Computed values

BaW2TeO9 in P21 was studied in DFT-r2SCAN, where its root-mean-square displacement of Ba along one axis at 0 K equals 0.042 Å, its root-mean-square displacement of W along one axis at 0 K equals 0.030 Å, its root-mean-square displacement of Te along one axis at 0 K equals 0.034 Å and its root-mean-square displacement of O along one axis at 0 K equals 0.060 Å.

Within DFT-r2SCAN, SrGeV2O8 in C2/c is found to have a root-mean-square displacement of Sr along one axis at 0 K of 0.043 Å, a root-mean-square displacement of Ge along one axis at 0 K of 0.035 Å, a root-mean-square displacement of V along one axis at 0 K of 0.038 Å and a root-mean-square displacement of O along one axis at 0 K of 0.060 Å.

Within DFT-r2SCAN, Ga8As7N in F-43m is found to have a root-mean-square displacement of Ga along one axis at 0 K of 0.043 Å, a root-mean-square displacement of As along one axis at 0 K of 0.040 Å and a root-mean-square displacement of N along one axis at 0 K of 0.058 Å.

RbNdS2 in R-3m was studied in r2SCAN+rVV10, where its root-mean-square displacement of Rb along one axis at 0 K equals 0.051 Å, its root-mean-square displacement of Nd along one axis at 0 K equals 0.036 Å and its root-mean-square displacement of S along one axis at 0 K equals 0.053 Å.